Computed values

Al5Ni2Rh2Ir(110) surface (space group P4/mmm), 4.2 Å thick film / SG4 / work function 4.80 eV